crystal & symmetry & system & functional & remark & surface energy [J m-2] \\
\hline
WRuNi2 (100) & I-4m2 & 5.5 Å film & GAM & doubtful: it includes the strain energy of another functional's geometry & 3.1 \\
Ca4IrCu & C2/c & (001) surface, 10.6 Å film & DFT (PBEsol) & - & 0.8 \\
MgCuAs (11-20) & P3m1 & 6.2 Å film & HSE06 hybrid DFT & doubtful: it includes the strain energy of another functional's geometry & 0.7 \\
CuMoO4-III & P-1 & (010) surface, 14.5 Å film & PET-OMat-S (machine-learned potential) & not the ground state & 0.7 \\
Ti5WCo4 (110) & P4/mmm & 6.4 Å film & HISS & doubtful: it includes the strain energy of another functional's geometry & 2.3 \\
YAsO (100) & Imm2 & 7.8 Å film & BLYP & doubtful: it includes the strain energy of another functional's geometry & 0.5 \\
Ca2CuO2Cl2 & I4/mmm & (100) surface, 3.8 Å film & HSE06 hybrid DFT & doubtful: it includes the strain energy of another functional's geometry & 0.6 \\
FeCoPtNi (100) & I-4m2 & 3.7 Å film & HISS & doubtful: it includes the strain energy of another functional's geometry & 1.5 \\
WPt4Cu3 (100) & I4/mmm & 3.9 Å film & r2SCAN meta-GGA & - & 2.1 \\
ScHfIr2 (110) & P4/mmm & 4.4 Å film & r2SCAN meta-GGA & - & 1.9 \\
Rb2HOBr (010) & P2_1/m & 8.8 Å film & DFT (PBEsol) & - & 0.2 \\
Fe2Co2PtNi (10-10) & P-3m1 & 14.0 Å film & r2SCAN meta-GGA & - & 2.3 \\
Cs2PdSb2 (010) & Cmcm & 22.6 Å film & HSE06 hybrid DFT & - & 0.1 \\
TiRuSi (010) & Pnma & 7.9 Å film & DFT-LDA & doubtful: it includes the strain energy of another functional's geometry & 2.8 \\
Pt3In8Ga & Pm-3m & (111) surface, 3.7 Å film & rev-vdW-DF2 & doubtful: it includes the strain energy of another functional's geometry & 0.8 \\
K2SrZn2S4 (010) & C2/m & 6.0 Å film & DFT (PBEsol) & - & 0.6 \\
RhGaO4 (110) & I4_1md & 11.2 Å film & HSE06 hybrid DFT & doubtful: it includes the strain energy of another functional's geometry & 1.3 \\
Co2Al3 & R-3m & (10-11) surface, 4.7 Å film & r2SCAN meta-GGA & - & 1.5 \\
YCoAl2 (001) & Cmcm & 10.5 Å film & r2SCAN meta-GGA & - & 1.7 \\
Sc3CuO & Cmcm & (110) surface, 9.4 Å film & MACE-MPA-0 (machine-learned potential) & - & 1.4 \\
ZrTiCoPd (110) & P4mm & 6.3 Å film & DFT-LDA & doubtful: it includes the strain energy of another functional's geometry & 2.1 \\
Sr2CuFeO3S & P4/nmm & (100) surface, 5.8 Å film & r2SCAN meta-GGA & - & 0.9 \\
InAlSb2 & P-4m2 & (100) surface, 20.2 Å film & SOGGA & doubtful: it includes the strain energy of another functional's geometry & 0.5 \\
BaIn4Sb2 (010) & C2/m & 5.1 Å film & DFT (PBEsol) & - & 0.5 \\
Cd4HgSe2Te3 (010) & R3m & 9.0 Å film & Stillinger-Weber (force field) & - & 0.6 \\
Nb5Al & Cmmm & (010) surface, 6.8 Å film & PET-MAD-S 1.6 (machine-learned potential) & - & 2.6 \\
Pt2Cu (001) & I4/mmm & 16.7 Å film & SCAN+rVV10 & doubtful: it includes the strain energy of another functional's geometry & 2.4 \\
Cs2RbMnO4 (100) & Imm2 & 6.3 Å film & r2SCAN meta-GGA & - & 0.3 \\
FeCo2Ni2 & I4mm & (110) surface, 3.5 Å film & EAM (force field) & - & 1.9 \\
CdGaSbTe (11-20) & R3m & 4.4 Å film & DFT (PBEsol) & - & 0.3 \\
Pt5Ni7 (001) & C2/m & 5.5 Å film & DFT (PBEsol) & - & 2.5 \\
Ba2In3Bi2 & C2/m & (100) surface, 5.8 Å film & r2SCAN meta-GGA & doubtful: it includes the strain energy of another functional's geometry & 0.3 \\